First-principles data

HfNi₆Sn [No. 187] by MACE-MPA-0 (machine-learned potential) -> bulk elastic modulus 174 GPa
Ta3Si4 [I4/mmm] by r2SCAN meta-GGA -> volume per atom 15.1 Å3/atom
CoSb2-type IrN₂, biaxial ε_∥ = +1.2%, (010) plane by GGA-PBEsol -> calculated direct band gap 0.921 eV
CaCuRuSi₂ [No. 119] by MACE-MPA-0 (machine-learned potential) -> single-crystal elastic constant C44 63.32 GPa, ν_VRH 0.297, longitudinal sound velocity v_l (polycrystalline) 5.787 km/s, transverse sound velocity v_t of the polycrystalline aggregate 3.108 km/s, elastic-constant Debye temperature T_D 404.6 K
ZrNi₂Si₂ [No. 139] by GGA-PBEsol -> average DOS within approximately ±0.2 eV of the Fermi level 0.591 states/eV per atom, direction-averaged Drude plasma frequency 5.247 eV, Drude ħω_p (ab-plane component) 4.601 eV, ω_p ∥ c 6.344 eV, direction-averaged resistivity scaling figure of merit (ρ_0λ) 9.522 10⁻¹⁶ Ω m², basal-plane ρλ 11.47 10⁻¹⁶ Ω m²
HfW₂SiC₄ [No. 156] by r2SCAN+rVV10 -> enthalpy of formation 0.18 eV/atom
VCr₇ [No. 139] by r2SCAN meta-GGA (remark: without LO-TO splitting) -> highest Γ-point phonon frequency 357 cm^-1
MgCu₂SiSSe₃ [No. 8] by r2SCAN meta-GGA -> lattice parameter a 7.922 Å, lattice parameter b 7.937 Å, c 6.629 Å, mass density 4.426 g/cm^3, ⟨d_NN⟩ 2.279 Å, conventional-cell β 126.2 degrees
In₂Al₄P₃As₃ [No. 156] by r2SCAN meta-GGA -> lowest optical-branch frequency at the BZ center (negative for an imaginary mode) 37.22 cm^-1
HfTe₂ [No. 166] by DFT-LDA -> lowest optical-branch frequency at the BZ center (negative for an imaginary mode) 104.1 cm^-1
Cd₆STe₅ [No. 164] by MACE-MPA-0 (machine-learned potential) -> lowest optical-branch frequency at the BZ center (negative for an imaginary mode) -79.73 cm^-1
In2S2Se [I41md] by GGA-PBEsol -> single-crystal elastic constant C44 11.66 GPa, ν_VRH 0.250, longitudinal sound velocity v_l (polycrystalline) 2.797 km/s, transverse sound velocity v_t of the polycrystalline aggregate 1.615 km/s, elastic-constant Debye temperature T_D 170.9 K
HgPbF₆ [No. 148] by SCAN+rVV10 (remark: doubtful: it relaxed to a cell whose proportions differ from the given one's by over 8%) -> volume per atom 15.2 Å3/atom
MgZnSeTe [No. 24], at a pressure of 8 GPa by HSE06 hybrid DFT -> calculated direct band gap 2.581 eV
CaIr₂SiSn [No. 107] by GGA-PBEsol -> average DOS within approximately ±0.2 eV of the Fermi level 0.303 states/eV per atom, Voigt–Reuss–Hill shear modulus 66.44 GPa, Young's modulus (Voigt–Reuss–Hill average) 169.1 GPa, single-crystal elastic constant C11 225.3 GPa, single-crystal elastic constant C12 96.17 GPa, single-crystal elastic constant C13 77.44 GPa
α-PbO2-type MgH₂, initial structure: Pbcn by HSE06+BSE -> binding energy E_b of the lowest-energy direct exciton 0.445 eV, RI at 589 nm (incl. excitons) 2.133; vs experiment: MgH2 (P42/mnm): refractive index 1.95 (at 589 nm, middle principal value)
TiPd₂ [No. 71] by HSE06 hybrid DFT -> calculated VBM–CBM gap 0.00 eV
Ta₂GaC [No. 166] by GGA-PBEsol -> resistivity ρ at 300 K 24.3 uOhm cm
CsKS2 [Imm2] by GGA-PBEsol -> lowest optical-branch frequency at the BZ center (negative for an imaginary mode) 72.74 cm^-1, mean electronic dielectric constant ε_∞ 3.114, n_avg (long-wavelength limit, mean over directions) 1.765
InAlPSb [No. 25], at a pressure of 2 GPa by r2SCAN meta-GGA -> longest Al bond length in the first coordination shell 2.614 Å, change in cell volume -2.990 %
TiRhAl [No. 194] by r2SCAN meta-GGA -> lowest optical-branch frequency at the BZ center (negative for an imaginary mode) -43.26 cm^-1
Rb₂AuH [No. 166] by r2SCAN meta-GGA -> volume per atom 34.3 Å3/atom
La2Cu2Al5Ga [Amm2] by HSE06 hybrid DFT -> volume per atom 19.6 Å3/atom
Mg₂Ge [No. 62] by GGA-PBEsol (remark: without LO-TO splitting) -> highest Γ-point phonon frequency 291 cm^-1